Calculated properties

- CdZnSSe (No. 186), (10-10) biaxial strain, ε = -2%: hybrid DFT (HSE06) lattice constant c 13.12 angstrom, D_calc 5.043 g/cm3, average nearest-neighbor distance ⟨d_NN⟩ 2.407 angstrom, shortest center-to-vertex distance in the Cd coordination polyhedron 2.515 angstrom, d_max from Cd to its first coordination shell 2.627 angstrom, strain component in the direction normal to (10-10) 1.946 %
- C3H5ClN2O (No. 14): rVV10 (remark: doubtful) hole conductivity effective mass (directional harmonic mean) 3.544 mₑ